Simulation summary

crystal  symmetry  case  functional  result
Ti6AuAs2  P-62m  -  HSE06  volume 16.3 Å³/atom
tetragonal titanium orthosilicate  I-4, No. 82  (001) plane strained biaxially by +3%  PBEsol  lattice constant a 5.746 Å; lattice constant c 7.525 Å; density 1.871 g/cm³; mean distance to the nearest neighbour 1.659 Å; longest distance from O to its first shell of neighbours 1.804 Å; strain normal to the (001) plane -4.610 %
monoclinic CuCdAlS3  Cm, No. 8  -  LDA  electron effective mass 0.15 m_e
rhombohedral KBa2AgBr6  R3, No. 146  -  PBEsol  calculated band gap 3.07 eV
tetragonal V2Pt3Zn  P4/mmm, No. 123  uniaxially strained by -1.5% along [001]  SevenNet-l3i5 (machine-learned potential)  lowest optical phonon at the zone centre (negative if imaginary) 62.77 cm⁻¹
Cs3RbS2  P-4m2  -  PBEsol  formation energy -1.05 eV/atom
trigonal Ru3ZrSi2  P-3m1, No. 164  -  PET-OMAD-S (machine-learned potential)  formation energy -0.75 eV/atom
monoclinic Pt3Pd6Tl2Cd  C2/m, No. 12  -  r2SCAN  density of states within about 0.4 eV of the Fermi level 0.746 states/eV per atom; highest zone-centre vibration of the computed cell 184.8 cm⁻¹